Simulation summary

Task: estimate the HISS result for the (100) surface of ZnSrOTe (Cmc2₁) (10.6 Å slab).
Answer: calculated band gap 3.31 eV